According to LAK on r2SCAN geometries, a Zn atom (bonded to 4 O; 3.83 Å from the defect) at an O vacancy (charge 0; the missing O was bonded to 4 Zn; nearest metals Zn at 1.4 Å, Zn at 1.7 Å, Zn at 2.1 Å, Zn at 2.5 Å and Zn at 3.6 Å) in indium zinc oxide (amorphous, 1 In per 5 Zn) (remark: such values missed their lab check; a learned potential made the glass; the sign means little, as η is near 1) has a ⁶⁷Zn C_Q of 20.8 MHz. At the r2SCAN level, GaAs (F-43m) with Ge on 3.12% of the As sites (6.9×10²⁰ cm⁻³) (periodic array of neutral dopants, at the undoped r2SCAN lattice, no spin-orbit coupling) (remark: not checked against measurements) shows a VBM energy of the doped crystal relative to the pristine VBM, after alignment at the host cores of 0.118 eV, a band-unfolding weight of the VBM state of 95 %, a Ge-projected weight of the valence-band edge of 5.8 %, a host-core-aligned shift of the conduction band minimum (CBM) with doping of 0.073 eV, a Bloch character retained by the conduction band edge of 96 % and a Ge character at the bottom of the conduction band of 0.9 %. At the HSE06 on r2SCAN geometries level, an O vacancy (charge +1; the missing O was bonded to 2 In, 1 Ga and 1 Zn; nearest metals Ga at 1.6 Å, Zn at 2.0 Å, In at 2.1 Å, In at 2.5 Å and Zn at 3.3 Å) in non-crystalline InGaZnO4 formed by cooling at 3 kelvin per picosecond (remark: not checked against measurements; a learned potential made the glass; this form is never the stable one in HSE06) shows a second-moment width √M2 of the full In, Ga and H ESR hyperfine envelope of 51.0 mT, a second-moment width √M2 of the full In, Ga and H ESR hyperfine envelope omitting the nucleus with the largest share of M2 of 23.1 mT and an unpaired-spin participation ratio relative to the cell size (about 170 atoms) of 0.065. According to r2SCAN, an interstitial O2 in amorphous InGaZnO_x (In:Ga:Zn = 3:1:1) (remark: a learned potential made the glass; not checked against measurements, and a related check on crystals missed) has a standard deviation over sites beside voids of the effective correlation energy U of 0.25 eV. According to r2SCAN, a freestanding 4.91-nm-thick (111)-oriented thin film of CoSi2 in #225 (atomic layers: 48, termination: Si on Co (both surfaces), as-cut outer layer spacing: 0.77 Å) (remark: not checked against measurements) has an energy per atom relative to the bulk crystal at 0 K of 0.054 eV per atom and an excess energy per unit nominal surface area at 0 K of 1.70 J m⁻². At the HSE06 level, an O vacancy close to the SiO2/GaN interface for the two polar orientations of GaN (Ga-face (0001) GaN/a-SiO2 interface 1, site 2.5 Å into the SiO2, bonded to 2 Si) (remark: one site in one model; a lower state of another sort isn't counted; the defect moves or rebonds away from this site; a charge may be bound only by the small cell; this method missed its lab check) shows a thermodynamic charge transition level ε(+2/0) referenced to the GaN valence band maximum of 1.67 eV, a (+2/0) charge transition level below the CBM of GaN of 1.54 eV, an E(+2/0) − EV, with EV of amorphous SiO2 of 2.72 eV and a (+2/0) charge transition level below the CBM of amorphous SiO2 of 4.75 eV. According to r2SCAN+rVV10, MoOCl4 on fluorinated α-Al2O3(0001) with 15.3 bridging F/nm² (molecular adsorption, coverage 0.73 nm⁻²) has a minimum non-bonding separation of adsorbate Mo from surface F of 3.65 Å, a largest adsorption-induced change in Mo-Cl bond length of 0.005 Å and a largest adsorption-induced change in Mo-O bond length of -0.001 Å. According to a mean-field microkinetic model on rev-vdW-DF2 (worse than guessing on published processes), thermal atomic layer deposition of Ru on Ru(0001) from Ru3(CO)12 and CH3CH2OH, with Ru3(CO)12 dosed first (doses: 10 Pa for 2 s then 100 Pa for 10 s, with 5 s purges) (remark: this model missed its lab check; the model has no sink for the precursor's carbon, so any that stays limits growth; unlimited, CVD-like growth from an endless supply of gas, with solid C favoured) has a net growth per cycle of ruthenium at a deposition temperature of 100 °C of 1.7 atoms/nm², a net growth per cycle of ruthenium at a deposition temperature of 200 °C of 590 atoms/nm², a net growth per cycle of ruthenium at a deposition temperature of 300 °C of 74000 atoms/nm² and a net growth per cycle of ruthenium at a deposition temperature of 400 °C of 140000 atoms/nm².